Calculated properties

Formula  Symmetry  Case  Method  Result
Nb3Fe  C2/m  -  BEEF-vdW  density of electronic states g(E) within roughly 0.4 eV on either side of the Fermi level 0.951 states/eV per atom; spin polarization around the Fermi energy 12.85 %; largest single-site spin moment (m_max) 1.117 μB
Sn₅HgSe₆  C2/m  -  SCAN+rVV10  density of electronic states g(E) within roughly 0.4 eV on either side of the Fermi level 0.277 states/eV per atom
InAl₆Sb₃As₄  C2/m  at 4 GPa  DFT-LDA  density of electronic states g(E) within roughly 0.4 eV on either side of the Fermi level 0.348 states/eV per atom
Sr₂IrPtGe₆  Amm2  -  SG4  density of electronic states g(E) within roughly 0.4 eV on either side of the Fermi level 0.309 states/eV per atom; SrIrGe₃–SrPtGe₃ mixing energy (I4mm endmembers as reference) -5.792 meV/atom
Ba₃Ti₂O₆  I4/mmm  -  DFT-LDA  density of electronic states g(E) within roughly 0.4 eV on either side of the Fermi level 0.457 states/eV per atom
Ni₄BiP₃Te₄  P3m1  -  rVV10  density of electronic states g(E) within roughly 0.4 eV on either side of the Fermi level 0.540 states/eV per atom; GH 13.83 GPa; Young's modulus E in the Hill approximation 37.73 GPa; C11 82.39 GPa; C12 38.83 GPa; C13 32.30 GPa
Zr₃PtSe₈  P-3m1  -  DFT-LDA  density of electronic states g(E) within roughly 0.4 eV on either side of the Fermi level 0.182 states/eV per atom
WTeSe₄  P2/m  -  DFT-LDA  density of electronic states g(E) within roughly 0.4 eV on either side of the Fermi level 0.490 states/eV per atom